Ti2Nb2CN3 (space group Imm2) by HSE12+SOC → calculated energy gap 0.00 eV
In₂Sc₄O (space group I4/mmm) by DFT (LDA) → average DOS within approximately ±0.2 eV of the Fermi level 0.597 states/eV per atom